1. Nb4AuInC2 [P-6m2]: r2SCAN volume 15.4 Å³/atom
2. Pb4Te3S [P4/mmm]: r2SCAN+rVV10 shifted to the HSE06 gap refractive index at 589 nm (across c) 6.91, refractive index at 589 nm (along c) 6.93